We ran PET-MAD-S 1.6 (machine-learned potential) on ordered HgSe₀.₈Te₀.₂ [R-3m] (remark: without LO-TO splitting) and found that its highest zone-center phonon is 137 cm-1.

We ran DD-RSH-CAM on CuAlSnSe₄ [I-4] ((001) in-plane biaxial strain of -2%) and found that its calculated band gap is 2.04 eV. When unstrained CuAlSnSe4 (tetragonal) is measured, the band gap is 1.9 eV.

We ran LAK on CuZnGa [P-62m] and found that its calculated band gap is 0.00 eV.

When GdCuOSe [P4/nmm] (+2.25% strain applied along the [100] axis) is calculated with MACE-MPA-0 (machine-learned potential), the energy relative to the unstrained cell is 3.300 meV/atom and the uniaxial stress, positive in tension is 2.709 GPa.

We ran HSEsol on barium hafnium sulfide [C2/m] and found that its calculated band gap is 1.14 eV.

When Ti₄TaV₃Mn₂ [Amm2] (+3% strain applied along the [100] axis) is calculated with r²SCAN (remark: without LO-TO splitting), the highest zone-center phonon is 317 cm-1.

When SrCaSb₂O₄Cl₂ [Amm2] is calculated with optB86b-vdW, the electron effective mass is 0.72 m_e.

When TiVMoCo [Imm2] is calculated with HSEsol, the density of states within about 0.4 eV of the Fermi level is 0.400 states/eV per atom.